| compound | symmetry | theory | lowest optical phonon at the zone centre (negative if imaginary) [cm⁻¹] |
|---|---|---|---|
| Zr6GaSi | P-6m2 | GGA-PBEsol | 60.03 |